DFT results

CdZn₃S₃Te (space group No. 44) by DFT-PBEsol -> formation energy -0.61 eV/atom